Simulation summary

compound; space group; system; theory; remark; result
Pt₄Zn₃Ga; I4/mmm, #139; (100) facet, 4.0 Å thick layer; r²SCAN; -; WF 4.87 eV
NbPtSi; Pnma, #62; platinum-site cobalt, doped with 25% cobalt; M06-SX; -; electronic DOS in a window of about ±0.4 eV centered on the Fermi energy 0.302 states/eV per atom
Pb₆CdTe₇; I4/mmm, #139; lead-site silver (site 2 of 3), 1 out of 12; PBEsol; doubtful: the moment doesn't fit the electron count, so bands are partly filled on this k-mesh; calculated gap between the highest occupied and lowest unoccupied levels 0.000 eV
W3MoSeTe7; P3m1; -; r2SCAN+rVV10; -; "a 3.507 Å; lattice constant c 28.16 Å"
PtPdS₄; C2/m, #12; -; r2SCAN+rVV10; -; average volume per atom 18.3 Å^3/atom
GaBAs₂; P3m1, #156; neutral arsenic vacancy (next to 1 B and 3 Ga), 36 atoms/cell; HISS; doubtful; M_tot per cell 1 μ_B
Mg2Cd3S3Se2; Cm; N substituting for S (next to 1 Cd and 3 Mg), 1 in 9; PBEsol; -; substitution energy 3.57 eV
Hf2Ta2C3N; Pmmm; neutral C vacancy (next to 4 Hf and 2 Ta), 32-atom cell; r²SCAN; -; electronic DOS in a window of about ±0.4 eV centered on the Fermi energy 0.266 states/eV per atom
La₂Rh₂Bi; P4/mbm, #127; -; PET-OMAD-S (machine-learned potential); -; average volume per atom 23.1 Å^3/atom
Cu7Zn2; P-62m; (10-10) surface, 18.0 Å film; HSE06; doubtful: it includes the strain energy of another functional's geometry; specific surface energy 1.23 J/m^2
double perovskite Ca₂CoTeO₆; -; (010) facet, 11.2 Å thick layer; HSE06; -; specific surface energy 1.43 J/m^2
ScSbSe2Te; Cm; sheet, 2 layers; LDA; doubtful; E_vac − E_VBM 4.95 eV
MnFe; R-3m, #166; -; MEAM (force field); -; average volume per atom 12.0 Å^3/atom
Rb₂NaMnH₆; P-3m1, #164; -; r²SCAN; doubtful; hole conductivity effective mass (directional harmonic mean) 7.512 m0
BaNi₂Cu₃; Cmcm, #63; neutral oxygen interstitial defect, 24 atoms/cell; r²SCAN; -; electronic DOS in a window of about ±0.4 eV centered on the Fermi energy 0.673 states/eV per atom
Y₅TiN₆; C2/m, #12; nitrogen-site phosphorus (site 1 of 2), 1 out of 18; r²SCAN; -; "a 5.910 Å; b-axis length 10.29 Å; lattice constant c 5.927 Å; doped-site bond distance d_avg, averaged over the 6 nearest neighbours 2.581 Å; lattice volume change on a per-atom basis 4.271 %"
Pt4Ni5; -; (100) film, about 8 Å thick ({110} on the underlying cubic axes), with Fe for the outermost Ni; optPBE-vdW; -; net magnetic moment μ 1.02 Bohr magnetons per atom
BeSe; P-3m1, #164; selenium-site sulfur, 1 out of 18; HSE06+D3(BJ); doubtful: it includes the strain energy of another functional's geometry; substitution energy -0.58 eV
Si₃₅C₃₃O₂; P3, #143; well-separated dopants; r²SCAN; -; "a 8.148 Å; lattice constant c 12.61 Å; minimum distance between the two oxygen atoms 5.100 Å"
Zr₂Ge; P4/nmm, #129; (001) facet, 7.7 Å thick layer; HSE06; -; WF 2.92 eV
HfTi₄NbN₆; P4mm, #99; neutral niobium antisite on the titanium site (site 1 of 4), 48 atoms/cell; r²SCAN; -; "average outward displacement of the defect's nearest neighbors 0.047 Å; largest host-atom relaxation distance 0.111 Å"
MgNiIn₅; P4/mmm, #123; magnesium-site silver, 1 out of 4; LDA; -; electronic DOS in a window of about ±0.4 eV centered on the Fermi energy 0.444 states/eV per atom
YMnC₂; P6₃/mmc, #194; (11-20) facet, 5.0 Å thick layer; HISS; doubtful: it includes the strain energy of another functional's geometry; specific surface energy 2.23 J/m^2
TaMnGe; P-62m, #189; (10-10) facet, 16.7 Å thick layer; MACE-MPA-0 (machine-learned potential); -; specific surface energy 2.01 J/m^2
ZrSHCl; R3m, #160; -; LDA; -; hole conductivity effective mass (directional harmonic mean) 0.818 m0
MgPtCuIn; F-43m, #216; (110) facet, 11.2 Å thick layer; r2SCAN-L; doubtful: it includes the strain energy of another functional's geometry; specific surface energy 0.90 J/m^2
CaCuIn; P-62m, #189; (10-10) facet, 12.7 Å thick layer; LDA; -; WF 2.99 eV
TaNb₃AsP₃; Cm, #8; phosphorus-site nitrogen (site 5 of 6), 1 out of 12; HSE06; -; electronic DOS in a window of about ±0.4 eV centered on the Fermi energy 0.144 states/eV per atom
GeTe₂; P4₁2₁2, #92; -; AM05; -; average volume per atom 33.3 Å^3/atom
PtAgCu₃; I4mm, #107; neutral platinum antisite on the copper site (next to 9 Cu and 4 Pt), 25-atom supercell, referenced to the pure elements; PET-OMat-S (machine-learned potential); -; E_f 0.01 eV
Ta₂NbWC₄; P4mm, #99; (110) facet, 4.4 Å thick layer; r²SCAN; -; calculated electronic band gap 0.00 eV
Rb₂MnHgCl₆; Fm-3m, #225; (100) facet, 7.2 Å thick layer; r²SCAN; "not the ground state; doubtful: the run may have ended in a false, metastable or unconverged electronic or spin state"; calculated electronic band gap 1.03 eV